Simulation summary

* Ca₄NiO₆ [R3̄c]: r2SCAN+U high-frequency dielectric constant ε∞ 4.96, ε_ion 10.8, index of refraction 2.23, birefringence 0.046, reflectivity below the band gap 0.145, electronic polarizability αe 18.0 Å³ per formula unit
* SrAl2O(BO3)2 [R32]: HSE06 high-frequency dielectric constant ε∞ 2.31, index of refraction 1.52, birefringence 0.068, reflectivity below the band gap 0.043, electronic polarizability αe 12.2 Å³ per formula unit
* C₁₀H₁₀BaO₈S₂ [C2/c]: HSE06 high-frequency dielectric constant ε∞ 2.82, index of refraction 1.68, birefringence 0.108, reflectivity below the band gap 0.064, electronic polarizability αe 29.0 Å³ per formula unit
* MnScO3 [P21/c]: HSE06 high-frequency dielectric constant ε∞ 5.01, index of refraction 2.24, birefringence 0.190, reflectivity below the band gap 0.146, electronic polarizability αe 7.20 Å³ per formula unit
* SbBO₄ [I4₁/amd]: r2SCAN high-frequency dielectric constant ε∞ 4.15, ε_ion 7.77, index of refraction 2.04, birefringence 0.023, reflectivity below the band gap 0.117, electronic polarizability αe 6.59 Å³ per formula unit
* Sr₄GeP₄ [P4̄3n]: HSE06 high-frequency dielectric constant ε∞ 7.18, index of refraction 2.68, birefringence 0.000, reflectivity below the band gap 0.208, electronic polarizability αe 39.1 Å³ per formula unit
* Ba₂CuF₆ [Cmce]: HSE06 high-frequency dielectric constant ε∞ 2.46, index of refraction 1.57, birefringence 0.016, reflectivity below the band gap 0.049, electronic polarizability αe 10.7 Å³ per formula unit
* BaAgAuS₂ [Cmme]: r2SCAN high-frequency dielectric constant ε∞ 7.24, ε_ion 14.9, index of refraction 2.69, birefringence 0.169, reflectivity below the band gap 0.210, electronic polarizability αe 18.8 Å³ per formula unit